DFT results

LaZnFeSnO6 in Pc by r2SCAN+U -> splitting between the top valence band and the next same-spin band 0.00 eV